Computed values

Ti5Si3C [P63/mcm] by DFT-r2SCAN -> shear modulus 120 GPa, Young's modulus 288 GPa